Computed values

r2SCAN-L predicts that the (001) surface of HfFeGe in P4/nmm (12.4 Å film) has a density of states within about 0.2 eV of the Fermi level of 0.464 states/eV per atom.
r2SCAN gives Ti4O5 in I4/m a density of states within about 0.2 eV of the Fermi level of 0.429 states/eV per atom.
r2SCAN gives a (0001) film of Cr3N2 (slab thickness of about 7 Å) a density of states within about 0.2 eV of the Fermi level of 0.904 states/eV per atom.
PBEsol gives a tetragonal MgTi2Mo(110) slab in P4/mmm (thickness t = 4.5 Å) a density of states within about 0.2 eV of the Fermi level of 1.149 states/eV per atom.
PBEsol gives a (100) film of YPd2Ga (thickness ~7 Å, Si replacing the outermost Ga atoms) (remark: doubtful: the average over energy may be far from the value at the Fermi level itself, and can even change the other way) a density of states within about 0.2 eV of the Fermi level of 0.728 states/eV per atom.
PBEsol predicts that a tetragonal TiMoSn(110) slab in I4/mmm (thickness t = 4.4 Å) has a density of states within about 0.2 eV of the Fermi level of 1.210 states/eV per atom.
OFR2 gives monoclinic AuSn4Sb2 in C2/m a density of states within about 0.2 eV of the Fermi level of 0.395 states/eV per atom.
optB86b-vdW predicts that a tetragonal CuSn4(101) slab in P4/nbm (thickness t = 8.6 Å) (remark: doubtful) has a density of states within about 0.2 eV of the Fermi level of 0.392 states/eV per atom.
SCAN+rVV10 predicts that a (001) film of SrGe (thickness ~10 Å, Ca replacing the outermost Sr atoms) has a density of states within about 0.2 eV of the Fermi level of 0.336 states/eV per atom.
r2SCAN+SOC predicts that a monoclinic Ti2Te3(100) slab in C2/m (thickness t = 12.0 Å) has a density of states within about 0.2 eV of the Fermi level of 0.647 states/eV per atom.
r2SCAN gives the (100) surface of CrCo3 in I4/mmm (5.2 Å film) a density of states within about 0.2 eV of the Fermi level of 0.925 states/eV per atom, a spin polarisation near the Fermi level of -8.31 % and a largest spin moment on one atom of 3.638 μB.
r2SCAN predicts that a (001) film of Pd2Au5Ag2 (about 8 Å thick (on the ordered crystal's own axes)) (remark: doubtful) has a density of states within about 0.2 eV of the Fermi level of 0.233 states/eV per atom.